First-principles data

Q: What does HSE give for Cd3HgZn2Se6 (Cm)?
A: The average volume per atom is 27.0 Å3/atom.